SiGe in P-4m2, Sn substituting for Ge (next to 2 Ge and 2 Si), 1 in 32 by AM05 (remark: doubtful: it includes the strain energy of another functional's geometry) → substitution energy E_sub 0.42 eV
Zr₂AgS₄ in I4₁/amd, substitutional Sc on the Zr site (Sc_Zr), substitution level 1/8 by r²SCAN → density of states within about 0.4 eV of the Fermi energy 0.353 states/eV per atom
Sb₂S₂Te in R3m, substitutional Bi on the Sb site (Bi_Sb) (next to 3 S and 3 Te), substitution level 1/14 by LAK (remark: doubtful: the cells may differ in a second way, such as a distortion that only some of them made, so their differences needn't come from the stated change) → computed largest E_g near the Fermi energy 1.061 eV, computed HOMO-LUMO energy gap ΔE_HL 1.061 eV
Hf₄Zr₃N₈ in C2/m, neutral B interstitial defect (Bᵢ), 30-atom host supercell by GGA-PBEsol → density of states within about 0.4 eV of the Fermi energy 0.268 states/eV per atom
InGa2Al2P5 in I-4m2, (100) surface, 7.8 Å film by HSE06 → computed electronic band gap 1.80 eV
CsCl-type IrAl, substitutional Pb on the Ir site (Pb_Ir), substitution level 1/16 by HSE06 (remark: doubtful: it includes the strain energy of another functional's geometry) → substitution energy E_sub 6.67 eV
(110) Ca₄ZnAl surface in P4/mmm, d_slab = 10.4 Å by r²SCAN → mean nearest-neighbour distance 3.086 Å, distance between the top and bottom atomic planes of the slab 7.992 Å, minimum distance between any two atoms 3.030 Å
Pt₂NiZn in P4/mmm, substitutional Mn on the Ni site (Mn_Ni), substitution level 1/8 by r²SCAN → density of states within about 0.4 eV of the Fermi energy 0.625 states/eV per atom, spin polarisation in the vicinity of the Fermi level -34.70 %, highest spin magnetic moment among all atomic sites 3.980 μB
ZrTiSi in P31m, neutral Zr-site vacancy (V_Zr), 27-atom host supercell by HSE06 → density of states within about 0.4 eV of the Fermi energy 0.512 states/eV per atom
Ti3Mn5In in Imm2 by GGA-PBEsol → volume per atom 12.9 Å³ per atom
rock-salt NpN, substitutional Hf on the Np site (Hf_Np), substitution level 1/16 by MACE-MPA-0 (machine-learned potential) → substitution energy E_sub -1.37 eV
(100) Co₃Si surface in Pmmn, d_slab = 4.0 Å by HSEsol → density of states within about 0.2 eV of the Fermi energy 0.247 states/eV per atom, spin polarisation in the vicinity of the Fermi level 14.30 %, highest spin magnetic moment among all atomic sites 2.086 μB
MgPt₅Ga in P4/mmm, neutral B interstitial defect (Bᵢ), 28-atom host supercell by N12 → density of states within about 0.4 eV of the Fermi energy 0.650 states/eV per atom
(11-20) RbWCl₆ surface in R-3m, d_slab = 4.7 Å by r2SCAN+SOC → density of states within about 0.2 eV of the Fermi energy 1.246 states/eV per atom
YInSnBr₆ in P312 by GGA-PBEsol → computed electronic band gap 2.66 eV
GaAl₂N₂As in P3m1, substitutional Hg on the Al site (Hg_Al) (site 3 of 4), substitution level 1/16 by rMS-RPBEl → density of states within about 0.4 eV of the Fermi energy 0.077 states/eV per atom
SrCuPtGe₂ in I-4m2 by PET-OMAD-S (machine-learned potential) → lowest zone-center optical phonon frequency (negative if imaginary) 20.62 cm⁻¹
Sc₄CTeS in Imma by mTASK → density of states within about 0.4 eV of the Fermi energy 0.533 states/eV per atom
ZrNi₄Cu in F-43m, neutral antisite Cu on the Zr sublattice (Cu_Zr), 24-atom host supercell by BLYP → density of states within about 0.4 eV of the Fermi energy 0.900 states/eV per atom
TiPdGe in P-62m, substitutional Hf on the Ti site (Hf_Ti), 16.7% Hf doping by GGA-PBEsol → density of states within about 0.4 eV of the Fermi energy 0.597 states/eV per atom
(100) K₂CdGeO₄ surface in I-4, d_slab = 5.9 Å by HISS → computed lowest direct bandgap 4.302 eV
CdZn₆O₇ in C2, neutral O-site vacancy (V_O) (site 3 of 4), 28-atom host supercell by r²SCAN → average nearest-neighbor outward relaxation at the defect site -0.185 Å, maximum atomic displacement in the host lattice 0.215 Å
V3Mo5N8 in P-3m1, S substituting for N (next to 3 Mo and 3 V), 1 in 16 by SG4 → density of states within about 0.4 eV of the Fermi energy 0.482 states/eV per atom
SiSbS₃ in R-3 by HSEsol (remark: doubtful) → n at 589 nm 3.991
Pd₃Al in P4/mbm, neutral Pd-site vacancy (V_Pd) (13-fold site), 32-atom host supercell by HSEsol → density of states within about 0.4 eV of the Fermi energy 0.315 states/eV per atom
RhPt2Al3 in P4/mmm, (110) surface, 4.1 Å film by v2-sregTM → E_vac − E_F 4.95 eV
Hf₂Zr₂CN₃ in P3m1, substitutional Bi on the Zr site (Bi_Zr) (next to 6 N), substitution level 1/8 by r²SCAN → substitution energy E_sub 7.28 eV
Ba₃Zn₃Ga in P-1, substitutional Sr on the Ba site (Sr_Ba) (7-fold site), substitution level 1/12 by PET-OMAD-S (machine-learned potential) → substitution energy E_sub -0.04 eV
MgCo₆P₄ in P-6m2, substitutional C on the P site (C_P) (9-fold site), substitution level 1/12 by PET-OMAD-S (machine-learned potential) → substitution energy E_sub 2.98 eV
geikielite (MgTiO3) in R-3, Ir substituting for Mg, 1 in 8 by r²SCAN → substitution energy E_sub 7.26 eV
(010) MgCdTe₂ surface in C2/m, d_slab = 4.2 Å by HSE06 (remark: doubtful: it includes the strain energy of another functional's geometry) → surface energy γ 0.24 J/m²
NbSi₂C₃ in Imm2 by PET-OMat-S (machine-learned potential) → lowest zone-center optical phonon frequency (negative if imaginary) 173.4 cm⁻¹